Computed values

Task: estimate the r2SCAN result for trigonal Ca2H2S3 (space group P-3m1, No. 164).
Answer: crystallographic density Dx 2.04 g/cm³

Q: What does r2SCAN+rVV10 give for rhombohedral MoTeO6 (space group R-3, No. 148)?
A: The ΔEf is -1.50 eV/atom.

Q: What does PBE give for a (001) slab of ThCr2Si2-type BaRu2As2?
A: The E_vac − EF is 1.39 eV.

Q: What does PET-MAD give for the (100) surface of Y3ThP4 (space group Pm-3m)?
A: The energy of the H2 dissociation transition state, optimised and evaluated with a machine-learned interatomic potential is 1.50 eV and the machine-learned force field (MLFF) energy of side-by-side H2 dissociation products at MLFF-optimized geometries is 1.20 eV.

Q: What does LDA give for orthorhombic La2Ni2GaGe3 (lanthanum nickel gallium germanide) (space group Amm2, No. 38)?
A: The total magnetic moment per atom is 0.00 μ_B/atom.

Q: What does PBE against the same mixture give for YPd2Bi (space group Fm-3m) (compare: mixture)?
A: The PBE energy relative to the mixture of competing phases is 74 meV/atom.

Q: What does r2SCAN+rVV10 give for triclinic WSe3Cl (space group P-1, No. 2)?
A: The total magnetic moment per atom is 0.00 μ_B/atom.

Task: estimate the PET-MAD corrected by r2SCAN, by classical dynamics result for Cu5Sn2S7 (space group C2) (remark: an upper limit).
Answer: logarithm of the copper tracer diffusion coefficient D* (or its upper limit) in the pristine crystal at 600 K -8.47 log₁₀ of cm²/s